Calculated properties

NbW2 [No. 69] was studied in DFT (PBEsol), where its volume equals 16.2 Å³/atom.